Calculated properties

Calculations on randomly distributed substitutional Re on Rh sites in metallic rhodium (Rh) (space group Fm-3m) (12.0 per 100 lattice sites) with DFT (PBEsol) yield a typical distance from Re to the nearest Re of 2.69 Å, a typical distance from Re to the nearest Rh of 2.63 Å and a typical distance from Rh to the nearest Rh of 2.65 Å.